DFT results

crystal	functional	remark	grain-boundary energy, γGB [J m⁻²]
the (20-21)[1-210] symmetric tilt grain boundary in AlB2-type TiB2	DFT-PBEsol	not checked against measurements	2.359